Within r²SCAN, an atomically thin sheet of Hf4SnSe10 is found to have a conduction band minimum below the vacuum level of 5.32 eV.
10H-SiC (space group P3m1) (-1% uniaxial strain along [0001]) was studied in Vashishta (force field), where its strain-induced change in total energy equals 1.042 meV per atom and its uniaxial stress (tension positive) equals -3.147 GPa.
Within HSE06@PBE, Ta2O5 (space group I4/mmm, #139) is found to have a computed electronic band gap of 3.47 eV. In experiments on Ta2O5 (phase not stated), the band gap is 4.0 eV (approximate).
Within r²SCAN, V2CP (space group P63/mmc) (on the lattice of Nb2CP) is found to have an average distance from each atom to its closest neighbor of 2.301 angstrom and an average distance from the V site to its 3 nearest neighbors of 2.193 angstrom.
MnFeCo2 (space group P4mm) was studied in WC (remark: doubtful), where its total magnetic moment per atom equals 0.75 μB/atom.
Pd4Se (space group P-421c, #114) (uniaxial [001] strain of +0.5%) was studied in r²SCAN, where its average Poisson strain equals -0.203 %.
ordered Ga0.75Al0.25As (space group P-4m2, #115) was studied in PBE0+D4, where its computed electronic band gap equals 2.19 eV. Experimentally, Ga0.75Al0.25As (alloy, F-43m) has a band gap of 1.81 eV (film, 300 K, direct, reflectivity).
Within PBEsol, ordered In0.5Ga0.5As (space group P-4m2, #115) (constrained to the InGaSb2 lattice) is found to have an elastic stiffness constant C44 of 26.22 GPa, a polycrystalline Poisson's ratio ν (Hill average) of 0.032, a vL (polycrystal) of 3.326 km s⁻¹, a transverse elastic wave velocity in the polycrystal of 2.313 km s⁻¹ and a Debye temperature ΘD from the average sound velocity of 236.8 K.